First-principles data

Within transition-state theory on ωB97M-V//r²SCAN+rVV10 with a CCSD(T) cluster correction, the etch step (*O)SiF3 + HF(g) → *OH + SiF4(g) (HF breaking the last Si-O back bond; once the site has reacted with 2 HF) on amorphous SiO2 with a surface OH concentration of 4.1 × 10¹⁴ cm⁻² (at a site where one Si atom starts bonded to F at 1.56, F at 1.57, F at 1.57, O at 1.60 Å, 1.45 nm² cell) (remark: r2SCAN+rVV10 missed its lab check on barriers; a lower path may exist; one patch of a glass that a learned potential made; one site of one small amorphous model; the surface is metastable, as it has a lower form) is found to have a log10 of the rate constant of crossing the barrier in s⁻¹ (from the adsorbed state, 25 °C) of -12.2, a log10 of the rate constant of crossing the barrier in s⁻¹ (from the adsorbed state, 250 °C) of -1.8 and a log10 of the rate constant of crossing the barrier in s⁻¹ (from the adsorbed state, 600 °C) of 3.8.
The etch step *PH2 + *PH → *P + PH3(g) (PH3 forming from PH2 and a neighbouring PH; once the site has reacted with 3 HF) on bare (110) surface of GaP (1.25 nm² cell) was studied in transition-state theory on HSE06-D3(BJ)//r²SCAN+rVV10 (remark: not checked against measurements; the initial surface may have a lower form; the products lie above the transition state), where its log10 of the rate constant of crossing the barrier in s⁻¹ (25 °C) equals 0.3, its log10 of the rate constant of crossing the barrier in s⁻¹ (250 °C) equals 5.8 and its log10 of the rate constant of crossing the barrier in s⁻¹ (600 °C) equals 8.8.
Within transition-state theory on HSE06-D3(BJ)//r²SCAN+rVV10, the reaction BH2* → BH* + H* (decomposition of an adsorbed fragment; the group's H moves to a surface Si atom that is three or more bonds from its site, and its B atom bonds to a surface Si atom that is two bonds from its site) at two neighbouring rebonded atoms at a step's foot (Si-BH2 and Si-H) on otherwise clean, 2×1-reconstructed (001) face of silicon with rebonded steps of type SB (4.73 nm² cell) (remark: r2SCAN+rVV10 missed its lab check on barriers; a bare dimer is flat rather than buckled in some state; a spin crossing wasn't calculated; its electronic state is in doubt; the steps were kept buckled, though a level form with spins is lower in some methods; the surface rearranged as it relaxed) is found to have a log10 of the rate constant of crossing the barrier in s⁻¹ (400 °C) of -1.1, a log10 of the rate constant of crossing the barrier in s⁻¹ (600 °C) of 2.2, a log10 of the rate constant of crossing the barrier in s⁻¹ (800 °C) of 4.3 and a log10 of the rate constant of crossing the barrier in s⁻¹ (1000 °C) of 5.8.
Within transition-state theory on rev-vdW-DF2//r²SCAN+rVV10, the etch step (*N)TiF3 + HCl(g) → *NH + TiClF3(g) (HCl breaking the last Ti-N back bond; once the site has reacted with 2 HF; Ti in place of the reacting Si atom; the site also has a dative bond to *NH; the site also has a dative bond to *NH2) on β-Si3N4(0001) with NH2 and NH coverages of 6.0 and 6.0 nm⁻² (1.50 nm² cell) (remark: r2SCAN+rVV10 missed its lab check on barriers; a higher saddle may lie on the way; a lower path may exist; a proton is already shared or passed in the adsorbed state; the reference surface relaxed to a lower form) is found to have a log10 of the rate constant of crossing the barrier in s⁻¹ (from the adsorbed state, 25 °C) of -51.4, a log10 of the rate constant of crossing the barrier in s⁻¹ (from the adsorbed state, 250 °C) of -23.5 and a log10 of the rate constant of crossing the barrier in s⁻¹ (from the adsorbed state, 600 °C) of -8.7.
Within transition-state theory on HSE06-D3(BJ)//r²SCAN+rVV10, the reaction SnH4(g) → SnH3* + H* (dissociative adsorption) at neighbouring atoms of two dimers in one row (bare Ge and bare Ge) on 2×1 reconstruction of the clean Si(001) surface (2.36 nm² cell) (remark: r2SCAN+rVV10 missed its lab check on barriers; a barrierless path may exist; a state with two lone dangling bonds may have a lower, spin-polarized form) is found to have a log10 of the rate constant of crossing the barrier in s⁻¹ (from the adsorbed state, 400 °C) of 8.9, a log10 of the rate constant of crossing the barrier in s⁻¹ (from the adsorbed state, 600 °C) of 9.5, a log10 of the rate constant of crossing the barrier in s⁻¹ (from the adsorbed state, 800 °C) of 10.0 and a log10 of the rate constant of crossing the barrier in s⁻¹ (from the adsorbed state, 1000 °C) of 10.3.
The reaction O-H* + Si3H8 → O-SiH2(SiH3)* + SiH4 (first ligand exchange) on hydroxylated α-Al2O3(0001), with 15.3 bridging OH per nm² (1.37 nm² cell) was studied in transition-state theory on rev-vdW-DF2//r²SCAN+rVV10 (remark: r2SCAN+rVV10 missed its lab check on barriers), where its log10 of the rate constant of crossing the barrier in s⁻¹ (from the adsorbed state, 300 °C) equals -0.4 and its log10 of the rate constant of crossing the barrier in s⁻¹ (from the adsorbed state, 400 °C) equals 1.4.
Within transition-state theory on HSE06-D3(BJ)//r²SCAN+rVV10, the reaction PH2* → PH* + H* (decomposition of an adsorbed fragment; the group's H moves to a surface As atom that is three or more bonds from its site) at two bonded surface atoms (In-PH2 and As-H) on otherwise clean InAs(110) (1.57 nm² cell) (remark: r2SCAN+rVV10 missed its lab check on barriers; the surface rearranged as it relaxed) is found to have a log10 of the rate constant of crossing the barrier in s⁻¹ (400 °C) of 0.5, a log10 of the rate constant of crossing the barrier in s⁻¹ (550 °C) of 2.5 and a log10 of the rate constant of crossing the barrier in s⁻¹ (700 °C) of 3.9.
The reaction N2H4 → NH2* + NH2* (dissociative adsorption) on uncovered Pt(111) surface (1.07 nm² cell) was studied in transition-state theory on RPBE//r²SCAN+rVV10 (remark: r2SCAN+rVV10 missed its lab check on barriers; a structure isn't fully relaxed; its electronic state is in doubt), where its log10 of the rate constant of crossing the barrier in s⁻¹ (from the adsorbed state, 100 °C) equals 2.4, its log10 of the rate constant of crossing the barrier in s⁻¹ (from the adsorbed state, 200 °C) equals 4.6, its log10 of the rate constant of crossing the barrier in s⁻¹ (from the adsorbed state, 300 °C) equals 6.0 and its log10 of the rate constant of crossing the barrier in s⁻¹ (from the adsorbed state, 400 °C) equals 7.0.
The reaction BH2* → BH* + H* (decomposition of an adsorbed fragment; the group's H moves to a surface C atom that is two bonds from its site) at two neighbouring top atoms (C-BH2 and bare C) on otherwise H-terminated diamond(111) (0.88 nm² cell) was studied in transition-state theory on RPBE//r²SCAN+rVV10 (remark: r2SCAN+rVV10 missed its lab check on barriers), where its log10 of the rate constant of crossing the barrier in s⁻¹ (700 °C) equals 8.4, its log10 of the rate constant of crossing the barrier in s⁻¹ (900 °C) equals 9.1 and its log10 of the rate constant of crossing the barrier in s⁻¹ (1100 °C) equals 9.7.
The reaction O-H* + AlCl3 → O-AlCl2* + HCl (first ligand exchange) on hydroxylated anatase TiO2(001), OH_t density = 4.7 nm⁻² (t = terminal) (1.28 nm² cell) was studied in transition-state theory on ωB97M-V//r²SCAN+rVV10 (remark: r2SCAN+rVV10 missed its lab check on barriers), where its log10 of the rate constant of crossing the barrier in s⁻¹ (from the adsorbed state, 100 °C) equals 0.6, its log10 of the rate constant of crossing the barrier in s⁻¹ (from the adsorbed state, 200 °C) equals 3.1, its log10 of the rate constant of crossing the barrier in s⁻¹ (from the adsorbed state, 300 °C) equals 4.7 and its log10 of the rate constant of crossing the barrier in s⁻¹ (from the adsorbed state, 400 °C) equals 5.9.
The ligand transfer O* + TiF4 → O-TiF3* + F*, which hands F to a top Zr atom (originally bonded to 6 O) on uncovered monoclinic ZrO2 (-111) (1.33 nm² cell) was studied in transition-state theory on HSE06-D3(BJ)//r²SCAN+rVV10 (remark: not checked against measurements; this method's largest rise lies between other states), where its log10 of the rate constant of crossing the barrier in s⁻¹ (from the adsorbed state, 150 °C) equals 10.3, its log10 of the rate constant of crossing the barrier in s⁻¹ (from the adsorbed state, 250 °C) equals 11.0 and its log10 of the rate constant of crossing the barrier in s⁻¹ (from the adsorbed state, 350 °C) equals 11.4.
The reaction Ge-H* + Hf(NEtMe)4 → Ge-NEtMe* + HfH(NEtMe)3 (ligand's swap with surface hydrogen) on H-saturated Ge(100)-(2×1) dimer surface, one H per dimer atom (1.28 nm² cell) was studied in transition-state theory on r²SCAN+rVV10 (remark: not checked against measurements; crowded by its periodic images; the products lie above the transition state), where its log10 of the rate constant of crossing the barrier in s⁻¹ (from the adsorbed state, 100 °C) equals -0.4, its log10 of the rate constant of crossing the barrier in s⁻¹ (from the adsorbed state, 200 °C) equals 2.4, its log10 of the rate constant of crossing the barrier in s⁻¹ (from the adsorbed state, 300 °C) equals 4.2 and its log10 of the rate constant of crossing the barrier in s⁻¹ (from the adsorbed state, 400 °C) equals 5.4.
The reaction Bi (adatom) + As (top layer) → Bi (top layer) + As (adatom) (an adatom's exchange into the top layer) on unpassivated clean InAs(110) surface (1.57 nm² cell) was studied in transition-state theory on rev-vdW-DF2//r²SCAN+rVV10 (remark: not checked against measurements), where its log10 of the rate constant of crossing the barrier in s⁻¹ (400 °C) equals 7.0, its log10 of the rate constant of crossing the barrier in s⁻¹ (550 °C) equals 8.0 and its log10 of the rate constant of crossing the barrier in s⁻¹ (700 °C) equals 8.7.
Within transition-state theory on ωB97M-V//r²SCAN+rVV10, the reaction O-H* + SnMe4 → O-SnMe3* + CH4 (first ligand exchange) on hydroxylated rutile SnO2(110), with 4.7 terminal OH and 4.7 bridging OH per nm² (1.29 nm² cell) (remark: r2SCAN+rVV10 missed its lab check on barriers; sensitive to the slab's thickness) is found to have a log10 of the rate constant of crossing the barrier in s⁻¹ (from the adsorbed state, 100 °C) of -4.4, a log10 of the rate constant of crossing the barrier in s⁻¹ (from the adsorbed state, 200 °C) of -0.9, a log10 of the rate constant of crossing the barrier in s⁻¹ (from the adsorbed state, 300 °C) of 1.4 and a log10 of the rate constant of crossing the barrier in s⁻¹ (from the adsorbed state, 400 °C) of 3.1.
Within transition-state theory on ωB97M-V//r²SCAN+rVV10, the ligand transfer F* + BF2Cl → Cl* + BF3, which hands Cl to a top Hf atom (originally bonded to 6 F) on HfF4(100) (1.52 nm² cell) (remark: r2SCAN+rVV10 missed its lab check on barriers; the products lie above the transition state) is found to have a log10 of the rate constant of crossing the barrier in s⁻¹ (from the adsorbed state, 150 °C) of 11.3, a log10 of the rate constant of crossing the barrier in s⁻¹ (from the adsorbed state, 250 °C) of 11.7 and a log10 of the rate constant of crossing the barrier in s⁻¹ (from the adsorbed state, 350 °C) of 11.9.
The reaction CH3* + H* → CH4(g) (recombinative desorption) at two bonded surface atoms (Al-CH3 and As-H) on otherwise clean AlAs(110) (1.36 nm² cell) was studied in transition-state theory on rev-vdW-DF2//r²SCAN+rVV10 (remark: r2SCAN+rVV10 missed its lab check on barriers; a higher saddle may lie on the way), where its log10 of the rate constant of crossing the barrier in s⁻¹ (400 °C) equals 3.4, its log10 of the rate constant of crossing the barrier in s⁻¹ (550 °C) equals 5.1 and its log10 of the rate constant of crossing the barrier in s⁻¹ (700 °C) equals 6.3.
Within transition-state theory on r²SCAN+rVV10, the reaction H(g) + CH3* → CH4(g) (abstraction by a radical) at a surface Si atom on otherwise H-covered 3C-SiC(001)-2×1 (a neighbouring Si bears H, 1.52 nm² cell) (remark: this method missed its lab check on barriers; a higher saddle may lie on the way; the surface has already gained unpaired spins) is found to have a log10 of the rate constant of crossing the barrier in s⁻¹ (from the adsorbed state, 1100 °C) of 9.2, a log10 of the rate constant of crossing the barrier in s⁻¹ (from the adsorbed state, 1350 °C) of 10.0 and a log10 of the rate constant of crossing the barrier in s⁻¹ (from the adsorbed state, 1600 °C) of 10.6.
The reaction O-H* + GaMe2(OiPr) → O-GaMe(OiPr)* + CH4 (first ligand exchange) on hydroxylated (010) surface of β-Ga2O3 with terminal and bridging OH densities of 5.8 and 5.8 nm⁻², respectively (1.37 nm² cell) was studied in transition-state theory on HSE06-D3(BJ)//r²SCAN+rVV10 (remark: r2SCAN+rVV10 missed its lab check on barriers; a higher saddle may lie on the way; other bonds change too), where its log10 of the rate constant of crossing the barrier in s⁻¹ (from the adsorbed state, 100 °C) equals -5.4, its log10 of the rate constant of crossing the barrier in s⁻¹ (from the adsorbed state, 200 °C) equals -1.6, its log10 of the rate constant of crossing the barrier in s⁻¹ (from the adsorbed state, 300 °C) equals 0.8 and its log10 of the rate constant of crossing the barrier in s⁻¹ (from the adsorbed state, 400 °C) equals 2.6.
Within transition-state theory on HSE06-D3(BJ)//r²SCAN+rVV10, the reaction Bi (adatom) + P (top layer) → Bi (top layer) + P (adatom) (an adatom's exchange into the top layer) on unpassivated clean InP(110) surface (1.47 nm² cell) (remark: not checked against measurements) is found to have a log10 of the rate constant of crossing the barrier in s⁻¹ (400 °C) of 4.0, a log10 of the rate constant of crossing the barrier in s⁻¹ (550 °C) of 5.7 and a log10 of the rate constant of crossing the barrier in s⁻¹ (700 °C) of 6.8.
Within transition-state theory on r²SCAN+rVV10, the etch step (*NH)(*O)SiF2 + HCl(g) → (*O)SiClF2···*NH2 (HCl adding across the Si-N back bond; once the site has reacted with 1 HF) on a-Si2N2O slab carrying 1.7 NH2, 3.4 OH and 3.4 NH per nm² of surface (at the Si that starts bonded to F at 1.58, F at 1.60, O at 1.62 and N at 1.68 Å, 1.18 nm² cell) (remark: this method missed its lab check on barriers; a higher saddle may lie on the way; a proton is already shared or passed in the adsorbed state; its edge-sharing tetrahedra may be unusually reactive; one patch of a glass that a learned potential made; one site of one small amorphous model; other bonds change too; the saddle covers only a later part of the step; the surface is metastable, as it has a lower form) is found to have a log10 of the rate constant of crossing the barrier in s⁻¹ (from the adsorbed state, 25 °C) of -1.7, a log10 of the rate constant of crossing the barrier in s⁻¹ (from the adsorbed state, 250 °C) of 4.4 and a log10 of the rate constant of crossing the barrier in s⁻¹ (from the adsorbed state, 600 °C) of 7.7.
The reaction C2H5* → H* + C2H4(g) (β-hydride elimination; the group's β H atom goes to a surface Sb atom that is three or more bonds from its site) at two bonded surface atoms (Ga-C2H5 and bare Sb) on otherwise bare GaSb(110) (1.58 nm² cell) was studied in transition-state theory on rev-vdW-DF2//r²SCAN+rVV10 (remark: not checked against measurements; the products lie above the transition state), where its log10 of the rate constant of crossing the barrier in s⁻¹ (400 °C) equals -0.5, its log10 of the rate constant of crossing the barrier in s⁻¹ (550 °C) equals 1.9 and its log10 of the rate constant of crossing the barrier in s⁻¹ (700 °C) equals 3.6.
Within transition-state theory on RPBE//r²SCAN+rVV10, the reaction Br* + H* → HBr (ligand's removal by adsorbed hydrogen; following HBr → Br* + H*) on uncovered Al(111) surface (1.10 nm² cell) (remark: not checked against measurements; the products lie above the transition state; this method's largest rise lies between other states) is found to have a log10 of the rate constant of crossing the barrier in s⁻¹ (from the start of the path, 100 °C) of 1.2, a log10 of the rate constant of crossing the barrier in s⁻¹ (from the start of the path, 200 °C) of 3.8, a log10 of the rate constant of crossing the barrier in s⁻¹ (from the start of the path, 300 °C) of 5.6 and a log10 of the rate constant of crossing the barrier in s⁻¹ (from the start of the path, 400 °C) of 6.8.
The reaction O-H* + O-AlEt2* → (O)2AlEt* + C2H6 (later ligand exchange; following O-H* + AlEt3 → O-AlEt2* + C2H6; the grafted Al is bonded to one O and one OH of the surface) on amorphous Ta2O5 surface bearing 4.7 OH groups per nm² (1.27 nm² cell) was studied in transition-state theory on rev-vdW-DF2//r²SCAN+rVV10 (remark: r2SCAN+rVV10 missed its lab check on barriers; one patch of a glass that a learned potential made), where its log10 of the rate constant of crossing the barrier in s⁻¹ (100 °C) equals 1.0, its log10 of the rate constant of crossing the barrier in s⁻¹ (200 °C) equals 3.4, its log10 of the rate constant of crossing the barrier in s⁻¹ (300 °C) equals 5.0 and its log10 of the rate constant of crossing the barrier in s⁻¹ (400 °C) equals 6.2.
The ligand transfer F* + TiCl4 → Cl* + TiFCl3, which hands Cl to the added Al atom (originally bonded to 5 F; already with 1 Cl in place of as many F) on AlF3/α-AlF3(01-12) with one AlF3 unit added (1.92 nm² cell) was studied in transition-state theory on r²SCAN+rVV10 (remark: this method missed its lab check on barriers; a higher saddle may lie on the way; a lower path may exist; the barrier may be largely the molecule's release from another site; the products lie above the transition state), where its log10 of the rate constant of crossing the barrier in s⁻¹ (from the adsorbed state, 150 °C) equals -7.1, its log10 of the rate constant of crossing the barrier in s⁻¹ (from the adsorbed state, 250 °C) equals -2.8 and its log10 of the rate constant of crossing the barrier in s⁻¹ (from the adsorbed state, 350 °C) equals 0.1.
The reaction InCH3(g) + NH2* → NH(InH(CH3))* (insertion in a surface bond) at a surface In atom on otherwise H-covered InN(0001) (H on three top atoms in four, a neighbouring In bears H, 1.30 nm² cell) was studied in transition-state theory on r²SCAN+rVV10 (remark: not checked against measurements; a higher saddle may lie on the way; the path was followed in a higher electronic state; the surface rearranged as it relaxed), where its log10 of the rate constant of crossing the barrier in s⁻¹ (from the adsorbed state, 400 °C) equals -3.1, its log10 of the rate constant of crossing the barrier in s⁻¹ (from the adsorbed state, 550 °C) equals -0.1 and its log10 of the rate constant of crossing the barrier in s⁻¹ (from the adsorbed state, 700 °C) equals 1.9.
The reaction MoF6 → MoF5* + F* (dissociative adsorption) on uncovered Cu(111) surface (0.88 nm² cell) was studied in transition-state theory on rev-vdW-DF2//r²SCAN+rVV10 (remark: r2SCAN+rVV10 missed its lab check on barriers; a higher saddle may lie on the way; its electronic state is in doubt; the path was followed in a higher electronic state), where its log10 of the rate constant of crossing the barrier in s⁻¹ (from the adsorbed state, 300 °C) equals 1.9 and its log10 of the rate constant of crossing the barrier in s⁻¹ (from the adsorbed state, 400 °C) equals 3.4.
Within transition-state theory on r²SCAN+rVV10, the reaction Me* + H* → CH4 (ligand's removal by adsorbed hydrogen; following CH4 → Me* + H*) on bare W(110) (1.13 nm² cell) (remark: not checked against measurements) is found to have a log10 of the rate constant of crossing the barrier in s⁻¹ (from an intermediate, 100 °C) of -10.4, a log10 of the rate constant of crossing the barrier in s⁻¹ (from an intermediate, 200 °C) of -5.1, a log10 of the rate constant of crossing the barrier in s⁻¹ (from an intermediate, 300 °C) of -1.6 and a log10 of the rate constant of crossing the barrier in s⁻¹ (from an intermediate, 400 °C) of 0.8.
The reaction H* + H* → H2(g) (recombinative desorption) at two bonded surface atoms (Al-H and Sb-H) on otherwise bare AlSb(110) (1.61 nm² cell) was studied in transition-state theory on rev-vdW-DF2//r²SCAN+rVV10 (remark: r2SCAN+rVV10 missed its lab check on barriers), where its log10 of the rate constant of crossing the barrier in s⁻¹ (400 °C) equals 6.5, its log10 of the rate constant of crossing the barrier in s⁻¹ (550 °C) equals 7.7 and its log10 of the rate constant of crossing the barrier in s⁻¹ (700 °C) equals 8.5.
The reaction N-H* + Si2Cl6 → N-Si(SiCl3)Cl2* + HCl (first ligand exchange; SiCl3 = trichlorosilyl) on AlN(10-10) terminated by Al–NH2 and N–H groups (one per surface Al and N, respectively) (0.93 nm² cell) was studied in transition-state theory on HSE06-D3(BJ)//r²SCAN+rVV10 (remark: r2SCAN+rVV10 missed its lab check on barriers; the products lie above the transition state; the saddle may be that of another motion), where its log10 of the rate constant of crossing the barrier in s⁻¹ (from the adsorbed state, 100 °C) equals 8.0, its log10 of the rate constant of crossing the barrier in s⁻¹ (from the adsorbed state, 200 °C) equals 9.0, its log10 of the rate constant of crossing the barrier in s⁻¹ (from the adsorbed state, 300 °C) equals 9.7 and its log10 of the rate constant of crossing the barrier in s⁻¹ (from the adsorbed state, 400 °C) equals 10.2.
Within transition-state theory on HSE06-D3(BJ)//r²SCAN+rVV10, the reaction Fe(CO)5 → Fe(CO)4* + CO (neutral ligand's displacement) on hydroxylated monoclinic HfO2(-111), with 2.3 terminal OH and 2.3 bridging OH per nm² (1.31 nm² cell) (remark: not checked against measurements) is found to have a log10 of the rate constant of crossing the barrier in s⁻¹ (from the adsorbed state, 300 °C) of 1.1 and a log10 of the rate constant of crossing the barrier in s⁻¹ (from the adsorbed state, 400 °C) of 2.9.
Within transition-state theory on RPBE//r²SCAN+rVV10, the reaction AlCl3(g) → AlCl2* + Cl* (dissociative adsorption; AlCl2 goes to the N atom and Cl to the Ga atom) at two top atoms that face each other across a trough (bare Ga and bare N) on unpassivated clean GaN(10-10) surface (1.32 nm² cell) (remark: r2SCAN+rVV10 missed its lab check on barriers) is found to have a log10 of the rate constant of crossing the barrier in s⁻¹ (from the adsorbed state, 700 °C) of 11.3, a log10 of the rate constant of crossing the barrier in s⁻¹ (from the adsorbed state, 900 °C) of 11.4 and a log10 of the rate constant of crossing the barrier in s⁻¹ (from the adsorbed state, 1100 °C) of 11.5.
The reaction O-H* + O-AlMe2* → (O)2AlMe* + CH4 (later ligand exchange; following O-H* + AlMe3 → O-AlMe2* + CH4; the grafted Al is bonded to one O and one OH of the surface) on hydroxylated hexagonal La2O3(0001) (10.0 OH nm⁻²) (1.20 nm² cell) was studied in transition-state theory on r²SCAN+rVV10 (remark: this method missed its lab check on barriers; may be largely strain; other bonds change too), where its log10 of the rate constant of crossing the barrier in s⁻¹ (100 °C) equals -3.2, its log10 of the rate constant of crossing the barrier in s⁻¹ (200 °C) equals 0.0, its log10 of the rate constant of crossing the barrier in s⁻¹ (300 °C) equals 2.2 and its log10 of the rate constant of crossing the barrier in s⁻¹ (400 °C) equals 3.6.